{"formula": "SiC", "sg": "P6cc", "experiment": "SiC (3C, F-43m): electronic permittivity 6.52", "xc": "DFT (r2SCAN)", "optical permittivity ε_opt": 5.74, "lowest zone-centre optical mode frequency [cm⁻¹]": 223, "highest phonon frequency at Γ with the non-analytical term correction [cm⁻¹]": 1025, "average frequency of the IR-active modes [cm⁻¹]": 765}
{"formula": "Ba3Ir2O9", "sg": "R3m", "xc": "DFT (r2SCAN)", "modulus of rigidity (G) [GPa]": 34, "Young's modulus E [GPa]": 87}